Crystal; Case; Method; Remark; Shortest bond length Cu-Cu [Å]; Longest bond length Cu-Cu [Å]; Bond length Cu-C (to the adsorbate) [Å]
bare Cu(111); "surface Cu atom (bonded to 9 Cu, and to C of the adsorbate; level with the adsorbate-free surface's top heavy atom; one of 5 alike) beside the adsorbed product of the step CCTBA → CO* + C11H10Co2O5* (CCTBA dissociates at its Co-C bond), coverage 1.14 per nm²"; r2SCAN+rVV10; the product may have lower forms; 2.49; 2.53; 2.01